Simulation summary

With r²SCAN, we obtain for ZnThN2 in P63/mmc (temperature: 300) a max. principal κL (300 K, BTE, r2SCAN) of 20.89 W m-1 K-1, an isotropic average of the lattice thermal conductivity tensor at room temperature without isotopic disorder (phonon Boltzmann equation, r2SCAN meta-GGA) of 20.28 W m-1 K-1, a 4-phonon to total scattering rate ratio for heat-carrying modes (phonon BTE, r2SCAN, 300 K) of 7.1 %, a r2SCAN BTE mean free path Λ50 at 50% thermal conductivity accumulation at room temperature of 134.9 nm, a lattice contribution to the thermal conductivity along a at room temperature (Boltzmann transport, r2SCAN functional) of 19.39 W m-1 K-1 and a κL along b at room temperature (r2SCAN, phonon BTE) of 19.39 W m-1 K-1. Calculations on Al₂SeO₆ in P3̄1m, No. 162 with r²SCAN yield a max. principal κL (300 K, BTE, r2SCAN) of 43.04 W m-1 K-1.